Simulation summary

crystal & system & method & remark & highest harmonic wavenumber of H [cm^-1] & net atomic charge of H from Bader analysis [e] \\
\hline
oxygen vacancy occupied by one hydrogen atom in low-density amorphous InGaZnO$_4$ (ρ = 4.75 g/cm³) & q = -1, H–Ga = 1.59 Å, nearest O at 2.63 Å from H & DFT-r2SCAN & a learned potential made the glass; this method's wavenumbers just missed their lab check & 1796 & -0.47 \\